First-principles data

When cleavage fracture on a (0001) plane decorated with Pd_Co substitutional defects in Co (space group P63/mmc) (palladium sheet concentration 4.78/nm², equivalent to 1 in every 4 primitive planar cells, neutral supercell, split at an interlayer distance of 1.98 Å) is calculated with r2SCAN+rVV10 on rescaled PBEsol geometries (remark: not checked against measurements), the change in the rigid work of separation per Pd atom (from the pure crystal's) is -0.47 eV, the peak traction (in rigid separation, estimated at PBEsol's peak opening) is 33.8 GPa and the relative change in the peak traction (from the pure crystal's, estimated at PBEsol's peak opening) is -8.4 %.